Within harmonic transition-state theory on optB88-vdW//rev-vdW-DF2, the reaction SiH2I2* → SiHI2* + H* on Co/Si-terminated CoSi2(110) (remark: the same calculation in rev-vdW-DF2 missed its lab check on barriers; it probably has a faster way to split; no saddle was found on the path) is found to have a log10 of the forward rate constant in s⁻¹ (200 °C) of 11.3, a log10 of the forward rate constant in s⁻¹ (300 °C) of 11.7, a log10 of the forward rate constant in s⁻¹ (400 °C) of 12.0, a log10 of the backward rate constant in s⁻¹ (300 °C, per site at unit coverages) of 4.8 and a log10 of the reaction probability per collision from the gas (300 °C) of 0.0. Within DFT-PBEsol, the band of the antisymmetric deformation of CH3 bonded to Ru and Si (mixed with the antisymmetric deformation of CH3 bonded to Si; the higher in wavenumber of 2 such; 2 modes per cell) at the reacting site before the step Cl* + SiMe3* → SiMe3Cl (earlier: SiMe3Cl dissociates at its bond to Cl) on uncovered (0001) face of ruthenium (1.0 nm² cell) (remark: such values missed their lab check in r2SCAN+rVV10) is found to have a harmonic wavenumber (intensity-weighted mean) of 1365 cm-1. Within r²SCAN with semicore states, an O atom (bonded to 4 In at 2.07 to 2.41 Å) in a-InGaZnO₄ obtained at a quenching rate of 270 K ps⁻¹ (defect-free, quenched sample 7) (remark: such values missed their lab check; a learned potential made the glass) is found to have a quadrupole coupling C_Q of ¹⁷O of -3.04 MHz. the aqueous-phase reaction of [Au(H₂O)₂]⁺ with C₂H₃O₂⁻ giving [Au(C₂H₃O₂)(H₂O)] + H₂O (ligand, in any protonation state: acetate) was studied in ωB97M-V/C-PCM//B3LYP-D4 with no outer waters (remark: the same calculation in ωB97M-V/SMD missed its lab check), where its log10 of the binding constant at 25 °C equals 14.4. gaseous MoCl3Br⁻ (quartet, anion of: bromotrichloromolybdenum) was studied in ωB97M-V//ωB97X-D3(BJ) (remark: the doublet is spin-contaminated, so the true gap may differ much), where its electronic energy of the doublet relative to the quartet equals 0.43 eV. adsorbed SiH₃Cl on Si-terminated NbSi₂(101̄2) was studied in r²SCAN+rVV10//rev-vdW-DF2 (remark: the same calculation in rev-vdW-DF2 missed its lab check on binding energies; some starts fell apart, so it may be short-lived), where its harmonic free energy of adsorption at 10 Pa (200 °C) equals 0.18 eV, its harmonic free energy of adsorption at 10 Pa (300 °C) equals 0.43 eV and its harmonic free energy of adsorption at 10 Pa (400 °C) equals 0.68 eV. Al(CH₃)(ads) on Mo(321) was studied in rev-vdW-DF2, where its net Bader charge on the adsorbate equals 0.37 e, its work function change on adsorption (one adsorbate per 1.11 nm²) equals -0.25 eV and its highest harmonic wavenumber of the adsorbate equals 2999 cm-1. A bismuth atom occupying a hafnium lattice site (Bi_Hf) in tetragonal HfO₂ (with the pure elements as reservoirs) was studied in r²SCAN with HSE06 band edges (remark: not checked against measurements), where its formation energy with Fermi level in mid gap equals 7.83 eV and its most stable charge with Fermi level in mid gap equals -1 e. An O atom (bonded to 1 In and 3 Zn; 2.46 Å from the defect) at an O vacancy holding two H (charge +2; as one H on metal and a hydroxyl; the missing O was bonded to 3 In and 1 Zn; nearest metals Zn at 2.1 Å, In at 2.1 Å, In at 2.2 Å, In at 2.7 Å and Zn at 2.8 Å) in amorphous oxide of In and Zn in the atomic ratio 1:3 was studied in HSE06 on r²SCAN geometries (remark: such values missed their lab check; a learned potential made the glass), where its quadrupole coupling C_Q of ¹⁷O equals 1.44 MHz. The reaction [CH3O]* + Hf(NMe2)4 → NMe2* + [CH3O]Hf(NMe2)3 (Hf(NMe2)4 = tetrakis(dimethylamido)hafnium) at a full inhibitor layer of trimethoxy(propyl)silane (bound by Si(nPr)(OMe)3 → SiC5H13O2* + CH3O*; 1.7 per nm²) on clean TiN(100) (1.78 nm² cell) was studied in rev-vdW-DF2//r²SCAN+rVV10 (remark: not checked against measurements; other bonds change too; the separated products may be too high), where its reaction energy (from the separated reactants to the separated products) equals 0.65 eV. a shorted capacitor of wurtzite Al0.67Sc0.33N (0001) between SrO-ended SrNbO3(001) electrodes (8 cation planes thick, ordered alloy with zigzag chains of the rarer cation, cubic perovskite SrNbO3 strained to fit the film, abrupt single-domain model) was studied in r²SCAN+rVV10 (remark: not checked against measurements), where its mean out-of-plane polar cation-anion offset in the bulk equals 0.50 Å. Within DFT (r2SCAN), the Σ99 (7 7 10)[1-10] symmetric tilt grain boundary in bcc W is found to have a shortest W-W distance of 2.46 Å. A freestanding 0.63 nm (110) film of RhAl (Pm3̄m) (3 atomic layers, with 8 H atoms/nm² adsorbed in an ordered layer on the top face, 300 K, current along [1-10]) was studied in RPBE on rescaled r²SCAN geometries (remark: not checked against measurements), where its ballistic conductance per width equals 4.87 G₀/nm, its ballistic conductance per cross-sectional area equals 0.590 ×10¹⁵ S/m², its ratio to the bulk's ballistic conductance per area equals 1.41, its ratio to the bulk's conductivity (at the same constant relaxation time) equals 1.09 and its ratio to the clean film's ballistic conductance (along the same crystal direction) equals 0.891. Within rev-vdW-DF2, antiparallel bilayer PtSe₂ sliding from AbC AcB to AbC BaC stacking (under a vertical pressure of 4 GPa, sites lettered from the bottom, anions in capitals) (remark: not checked against measurements; sensitive to the choice of valence shells) is found to have an energy of a shear domain wall (Frenkel-Kontorova model) of 1.356 eV/nm, an energy of a tensile domain wall (Frenkel-Kontorova model) of 2.257 eV/nm and a width of a tensile domain wall (Frenkel-Kontorova model) of 3.01 nm. Within transition-state theory on optB88-vdW//r²SCAN+rVV10, HfCl4 adsorbed on a full inhibitor layer of butanal (bound by butanal → C4H7O* + H*; 3.8 per nm²), less one molecule per cell, on clean (001) surface of C54-type TiSi₂ (1.57 nm² cell, gas at 10 Pa) (remark: not checked against measurements; the inhibitors move aside, over an unknown barrier; the slab has a lower form; with estimated vibrations) is found to have a log10 of the equilibrium fractional coverage by the intact molecule, ignoring reactions (250 °C) of 0.0. Within B3LYP-D4/C-PCM, the second transition state in the aqueous cleavage of the Si-H bond of SiF3-H by OH⁻ (3 further explicit waters, etchant at 1 mol/L, associative path; at this point: Si-O forms, Si-H breaks and 3 H transfers) is found to have a Si-H distance (bond to the leaving group) of 1.634 Å, a magnitude of the imaginary frequency of 607 cm-1, a Si-O distance (forming bond) of 1.768 Å and an angle between the forming bond and the bond to the leaving group of 91 degrees. Within DFT (r2SCAN), a Si dangling bond (backed by two Ge and one O) with added OH near the interface of HfO2/SiO2 on Si0.75Ge0.25(001) strained to Si (0.4 Å into the Si0.75Ge0.25 from interface 4, the lower (001) face of Si0.75Ge0.25 against SiO2) (remark: one site in one model; this method missed its lab check) is found to have a O-H bond length (charge state 0) of 0.967 Å, a harmonic O-H stretch wavenumber (charge state 0) of 3692 cm-1, an anharmonic O-H stretch wavenumber (charge state 0) of 3483 cm-1, a harmonic O-D stretch wavenumber (charge state 0) of 2688 cm-1 and an anharmonic O-D stretch wavenumber (charge state 0) of 2577 cm-1. Within DFT (LDA), polar orthorhombic (Pca21) Hf0.5Zr0.5O2 with Ca on 3.12% of the cation sites and compensating vacancies on 1.56% of the O sites ((111) film at -3% biaxial strain, one quasi-random Zr16Hf15CaO63 cell, single domain, axis 1 the long one and 3 along the polarization as counted from fluorite) (remark: not checked against measurements) is found to have an elastic constant C11 of 441 GPa, an elastic constant C22 of 409 GPa, an elastic constant C33 of 376 GPa, an elastic constant C23 of 139 GPa, an elastic constant C13 of 167 GPa and an elastic constant C12 of 201 GPa. the isolated neutral He–Zr diatomic system (lowest electronic state found, head-on collision, by centre-of-mass energy) was studied in scalar-relativistic MP2 (remark: not checked against measurements), where its distance of closest approach (at 1000 eV) equals 0.2559 Å and its distance of closest approach (at 3000 eV) equals 0.1445 Å. Within RPBE on rescaled PBEsol geometries, atomic hydrogen adsorbed on the (111) surface of Pt (Fm3̄m) (unreconstructed, with the A step (close-packed, with a square microfacet), on the vicinal (557) surface with terraces 13.6 Å wide, one H per 8.3 Å of step, with H in the terrace's middle, in an fcc hollow, bonded to 3 Pt of the terrace) (remark: not checked against measurements; a single point with large forces left, so relaxing it would change the energy) is found to have an energy relative to its best terrace site of 0.04 eV. Within DFT-PBEsol, LaMg4Cu (P-62m) (r2SCAN structure) is found to have a ballistic conductance per area (across the (0001) plane) of 0.596 ×10¹⁵ S/m², a ballistic conductance per area (across the (10-10) plane) of 0.249 ×10¹⁵ S/m², a ballistic conductance per area (across the (11-20) plane) of 0.251 ×10¹⁵ S/m² and a ballistic conductance per area (across the (10-11) plane) of 0.551 ×10¹⁵ S/m². Within HSE06 ΔSCF on r²SCAN+rVV10 geometries, a Hf atom (bonded to 4 N, and to 2 O of the surface) of intact adsorbed Hf(NEtMe)4 on clean (1̄11) face of ZrO₂ in the monoclinic phase (coverage 0.75 per nm²) (remark: not checked against measurements; less sure for a transition metal in a compound) is found to have a core-level Hf 4f7/2 binding-energy shift (relative to Hf bonded to 4 N in gaseous Hf(NEtMe)4) of 0.33 eV. the reaction SiN(C(CH3)(NCH3))(CH3)* → Me-amd* + Si* on Ru/Si-terminated CsCl-type RuSi(110) (Me-amd: N,N'-dimethylacetamidinate) was studied in RPBE//rev-vdW-DF2 (remark: not checked against measurements), where its reaction energy (each species adsorbed separately) equals 0.36 eV. Within r²SCAN-D4//PBE0-D3(BJ), the gas-phase reaction ZrCp2Cl2 + NH3 → ZrCpCl2(NH2) + CpH (remark: not checked against measurements; the barrier from the reactants' complex may be much higher) is found to have an activation enthalpy at 298 K (one step, from separated reactants) of 118.9 kJ/mol. Within PBE0-D3(BJ)//ωB97X-D3(BJ), gaseous SeEt2 (name: diethylselenium) is found to have a vertical ionization energy of 8.00 eV. The band of the bend of SiH bonded to three Si (4 modes per cell) at the reacting site after the step O-H* + MoO2Cl2 → O-MoO2Cl* + HCl on Si(100)-(2×1) surface made up of H–Si–Si–OH dimers with all OH groups on one side of the row (1.2 nm² cell) was studied in rev-vdW-DF2 (remark: not checked against measurements; the product may have lower forms), where its infrared intensity (per cell, field normal to the surface) equals 0.4 km/mol. Within r²SCAN+rVV10, tetragonal (P42/nmc) Hf0.5Zr0.5O2 with Sc on 6.25% of the cation sites and F on 3.12% of the anion sites (stress-free, one quasi-random Hf15Zr15Sc2O62F2 cell) is found to have a density of 8.038 g/cm³. The removal of one surface atom as AlF2(g) on initially bare Al(110), after adsorbing 4.4 F per nm² (0.90 nm² cell) was studied in rev-vdW-DF2//r²SCAN+rVV10 (remark: not checked against measurements; a rebuilt layer, which a real surface needn't reach; an upper bound), where its removal energy (at the easiest site found, with any ligands taken from the surface) equals 3.36 eV. Within ωB97M-V//ωB97X-D3(BJ), the gas-phase dissociation LaCl2(NHMe)⁺ → LaCl2 + NHMe⁺ (rearranged) (remark: not checked against measurements) is found to have a dissociation energy at 0 K of 1.95 eV. The etch step (*O)3SiH + HF(g) + NH3(g) → (*O)2SiHF + *OH + NH3(g) (HF breaking the Si-O back bond, with NH3 as the proton's relay) on α-cristobalite SiO2(101) with 4.9 Si-H per nm² (1.63 nm² cell) was studied in HSE06-D3(BJ)//r²SCAN+rVV10 (remark: not checked against measurements; a better way to the gas may need less), where its desorption energy of the gaseous product equals 0.61 eV. Within HSE06-D3(BJ)//r²SCAN+rVV10, the reaction Ga* + NH3(g) → Ga(NH3)* at a top Ga atom (originally bonded to 5 F) on (011̄2) GaF₃ at the fivefold site (2.01 nm² cell) (remark: not checked against measurements) is found to have a reaction energy of the ligand's uptake of -2.41 eV. Within B3LYP-D4/C-PCM with no outer waters, the [Ru(HO₂)(H₂O)₅]²⁺ complex in water (octahedral, doublet, ligand bound by 1 O, protonated at O; ligand, in any protonation state: peroxide) is found to have a highest harmonic wavenumber of 3799 cm-1.